Computed values

With r²SCAN, we obtain for an O atom (neighbours Zn at 1.91 Å (which has 3 O), Zn at 1.99 Å (4 O), Zn at 2.14 Å (5 O), In at 2.24 Å (4 O); 3.3 Å from the defect) at an O vacancy holding one H (charge 0; as H on metal; the missing O was bonded to 1 In and 2 Zn; nearest metals Zn at 1.8 Å, Zn at 2.0 Å, In at 2.1 Å, In at 3.2 Å and Zn at 3.3 Å) in amorphous In-Zn-O with In:Zn = 1:2 (remark: not checked against measurements; a learned potential made the glass; it may ionize in a larger cell; this form is never the stable one in HSE06) a ¹⁷O a$_{iso}$ of -94.0 MHz, an oxygen-17 principal hyperfine parameter A of smallest magnitude of -87.0 MHz, an intermediate-magnitude principal value of the ¹⁷O hyperfine tensor of -87.0 MHz and a ¹⁷O HFC tensor principal value of greatest magnitude of -108 MHz.
With LAK on r2SCAN geometries, we obtain for an O atom (neighbours Ga at 1.80 Å (which has 3 O), Ga at 1.83 Å (4 O), Zn at 2.01 Å (4 O); 2.52 Å from the defect) at an O vacancy (charge +1; the missing O was bonded to 3 Ga; nearest metals Ga at 1.9 Å, Ga at 1.9 Å, Ga at 2.2 Å, Ga at 2.9 Å and Zn at 3.4 Å) in amorphous InGaZnO4 (cooled at 3 K/ps) (remark: not checked against measurements; a learned potential made the glass; this form is never the stable one in HSE06) a ¹⁷O a$_{iso}$ of -47.4 MHz, an oxygen-17 principal hyperfine parameter A of smallest magnitude of -34.3 MHz, an intermediate-magnitude principal value of the ¹⁷O hyperfine tensor of -34.9 MHz and a ¹⁷O HFC tensor principal value of greatest magnitude of -73.0 MHz.
Calculations on an O atom (neighbours Ga at 1.83 Å (which has 4 O), Ga at 1.94 Å (4 O), Zn at 2.05 Å (4 O); 2.64 Å from the defect) at an O vacancy (charge +1; the missing O was bonded to 2 Ga and 1 Zn; nearest metals Ga at 1.6 Å, Ga at 1.8 Å, Zn at 2.5 Å, Ga at 3.0 Å and Zn at 3.3 Å) in amorphous Ga-Zn-O with Ga:Zn = 1:1 with HSE06 on r2SCAN geometries (remark: not checked against measurements; a learned potential made the glass; this form is never the stable one in HSE06) yield a ¹⁷O a$_{iso}$ of -91.0 MHz, an oxygen-17 principal hyperfine parameter A of smallest magnitude of -68.0 MHz, an intermediate-magnitude principal value of the ¹⁷O hyperfine tensor of -68.0 MHz and a ¹⁷O HFC tensor principal value of greatest magnitude of -137 MHz.
Calculations on an O atom (neighbours Ga at 1.90 Å (which has 4 O), Ga at 1.92 Å (4 O), Zn at 2.01 Å (4 O); 2.64 Å from the defect) at an O vacancy (charge +1; the missing O was bonded to 3 Ga; nearest metals Ga at 1.7 Å, Ga at 1.7 Å, Ga at 1.9 Å, Ga at 3.2 Å and Zn at 3.3 Å) in amorphous Ga-Zn-O with Ga:Zn = 5:1 with HSE06 on r2SCAN geometries (remark: not checked against measurements; a learned potential made the glass; this form is never the stable one in HSE06) yield a ¹⁷O a$_{iso}$ of -187 MHz, an oxygen-17 principal hyperfine parameter A of smallest magnitude of -170 MHz, an intermediate-magnitude principal value of the ¹⁷O hyperfine tensor of -171 MHz and a ¹⁷O HFC tensor principal value of greatest magnitude of -219 MHz.
With r²SCAN, we obtain for an O atom (neighbours Zn at 1.93 Å (which has 4 O), In at 2.09 Å (5 O), In at 2.13 Å (4 O), Zn at 2.35 Å (5 O); 3.63 Å from the defect) at an O vacancy holding one H (charge 0; as H on metal; the missing O was bonded to 2 In and 1 Zn; nearest metals In at 2.3 Å, Zn at 2.5 Å, Zn at 2.6 Å, In at 2.7 Å and In at 2.8 Å) in amorphous In-Zn-O with In:Zn = 1:5 (remark: not checked against measurements; a learned potential made the glass; the structure isn't a minimum in HSE06; this form is never the stable one in HSE06) a ¹⁷O a$_{iso}$ of -41.0 MHz, an oxygen-17 principal hyperfine parameter A of smallest magnitude of -31.2 MHz, an intermediate-magnitude principal value of the ¹⁷O hyperfine tensor of -31.4 MHz and a ¹⁷O HFC tensor principal value of greatest magnitude of -60.3 MHz.
Calculations on an O atom (neighbours Ga at 1.89 Å (which has 4 O), Zn at 1.97 Å (3 O), Zn at 2.13 Å (4 O), In at 2.60 Å (6 O); 3.42 Å from the defect) at an O vacancy (charge +1; the missing O was bonded to 1 In, 1 Ga and 2 Zn; nearest metals Zn at 1.9 Å, Zn at 1.9 Å, In at 2.2 Å, Ga at 2.9 Å and Ga at 3.6 Å) in a-In–Ga–Zn–O with cation ratio In:Ga:Zn = 1:1:2 with HSE06 on r2SCAN geometries (remark: not checked against measurements; a learned potential made the glass; it may ionize in a larger cell; this form is never the stable one in HSE06) yield a ¹⁷O a$_{iso}$ of -29.1 MHz, an oxygen-17 principal hyperfine parameter A of smallest magnitude of -21.2 MHz, an intermediate-magnitude principal value of the ¹⁷O hyperfine tensor of -21.6 MHz and a ¹⁷O HFC tensor principal value of greatest magnitude of -44.4 MHz.
With HSE06 on r2SCAN geometries, we obtain for an O atom (neighbours Ga at 1.94 Å (which has 5 O), Zn at 2.02 Å (4 O), Ga at 2.03 Å (4 O), In at 2.31 Å (4 O); 1.83 Å from the defect) at an O vacancy holding one H (charge 0; as H on metal; the missing O was bonded to 1 In and 2 Ga; nearest metals In at 1.5 Å, Ga at 1.8 Å, Zn at 2.3 Å, Ga at 2.8 Å and Zn at 3.7 Å) in a-In–Ga–Zn–O with cation ratio In:Ga:Zn = 1:2:1 (remark: not checked against measurements; a learned potential made the glass; this form is never the stable one in HSE06) a ¹⁷O a$_{iso}$ of -41.9 MHz, an oxygen-17 principal hyperfine parameter A of smallest magnitude of -28.1 MHz, an intermediate-magnitude principal value of the ¹⁷O hyperfine tensor of -28.3 MHz and a ¹⁷O HFC tensor principal value of greatest magnitude of -69.4 MHz.
Calculations on an O atom (neighbours In at 2.06 Å (which has 4 O), In at 2.14 Å (5 O), In at 2.30 Å (6 O), In at 2.41 Å (6 O); 2.82 Å from the defect) at an O vacancy (charge +1; the missing O was bonded to 3 In; nearest metals In at 2.1 Å, In at 2.3 Å, In at 2.4 Å, In at 2.8 Å and Ga at 3.7 Å) in amorphous In-Ga-O with In:Ga = 3:1 with LAK on r2SCAN geometries (remark: not checked against measurements; a learned potential made the glass; it may ionize in a larger cell; this form is never the stable one in HSE06) yield a ¹⁷O a$_{iso}$ of -71.0 MHz, an oxygen-17 principal hyperfine parameter A of smallest magnitude of -60.0 MHz, an intermediate-magnitude principal value of the ¹⁷O hyperfine tensor of -60.0 MHz and a ¹⁷O HFC tensor principal value of greatest magnitude of -94.0 MHz.
Calculations on an O atom (neighbours Zn at 1.83 Å (which has 2 O), Zn at 1.92 Å (4 O), Zn at 2.00 Å (4 O), Zn at 2.48 Å (4 O); 4.19 Å from the defect) at an O vacancy holding one H (charge 0; as H on metal; the missing O was bonded to 2 Ga and 1 Zn; nearest metals Ga at 1.8 Å, Zn at 2.0 Å, Ga at 2.4 Å, Zn at 2.5 Å and Zn at 3.1 Å) in amorphous In-Ga-Zn oxide (In:Ga:Zn = 1:3:6) with r²SCAN (remark: not checked against measurements; a learned potential made the glass; it may ionize in a larger cell; this form is never the stable one in HSE06) yield a ¹⁷O a$_{iso}$ of -56.3 MHz, an oxygen-17 principal hyperfine parameter A of smallest magnitude of -45.3 MHz, an intermediate-magnitude principal value of the ¹⁷O hyperfine tensor of -45.7 MHz and a ¹⁷O HFC tensor principal value of greatest magnitude of -78.0 MHz.
Calculations on an O atom (neighbours Ga at 1.80 Å (which has 3 O), Zn at 1.98 Å (4 O), In at 2.13 Å (6 O); 2.23 Å from the defect) at an O vacancy (charge +1; the missing O was bonded to 2 In and 1 Ga; nearest metals Ga at 1.7 Å, In at 2.2 Å, In at 2.4 Å, Ga at 3.2 Å and Zn at 3.4 Å) in a-In–Ga–Zn–O with cation ratio In:Ga:Zn = 3:1:2 with LAK on r2SCAN geometries (remark: not checked against measurements; a learned potential made the glass; it may ionize in a larger cell; this form is never the stable one in HSE06) yield a ¹⁷O a$_{iso}$ of -41.3 MHz, an oxygen-17 principal hyperfine parameter A of smallest magnitude of -30.0 MHz, an intermediate-magnitude principal value of the ¹⁷O hyperfine tensor of -30.2 MHz and a ¹⁷O HFC tensor principal value of greatest magnitude of -63.7 MHz.
Calculations on an O atom (neighbours Ga at 1.85 Å (which has 3 O), Ga at 1.97 Å (5 O), Zn at 2.06 Å (4 O), Ga at 2.17 Å (5 O); 3.34 Å from the defect) at an O vacancy (charge +1; the missing O was bonded to 2 Ga and 2 Zn; nearest metals Ga at 1.8 Å, Zn at 2.1 Å, Ga at 2.4 Å, Zn at 2.5 Å and Ga at 3.4 Å) in amorphous Ga-Zn oxide (Ga:Zn = 2:1) with r²SCAN (remark: not checked against measurements; a learned potential made the glass; this form is never the stable one in HSE06) yield a ¹⁷O a$_{iso}$ of -50.2 MHz, an oxygen-17 principal hyperfine parameter A of smallest magnitude of -39.7 MHz, an intermediate-magnitude principal value of the ¹⁷O hyperfine tensor of -40.1 MHz and a ¹⁷O HFC tensor principal value of greatest magnitude of -70.8 MHz.
With HSE06 on r2SCAN geometries, we obtain for an O atom (neighbours Ga at 1.81 Å (which has 3 O), Ga at 1.86 Å (4 O), Zn at 2.18 Å (5 O); 3.13 Å from the defect) at an O vacancy holding one H (charge 0; as H on metal; the missing O was bonded to 2 Ga and 1 Zn; nearest metals Zn at 1.6 Å, Ga at 1.8 Å, Zn at 3.0 Å, Ga at 3.0 Å and Zn at 3.4 Å) in amorphous Ga-Zn oxide (Ga:Zn = 1:2) (remark: not checked against measurements; a learned potential made the glass; this form is never the stable one in HSE06) a ¹⁷O a$_{iso}$ of -19.4 MHz, an oxygen-17 principal hyperfine parameter A of smallest magnitude of -5.4 MHz, an intermediate-magnitude principal value of the ¹⁷O hyperfine tensor of -6.0 MHz and a ¹⁷O HFC tensor principal value of greatest magnitude of -46.8 MHz.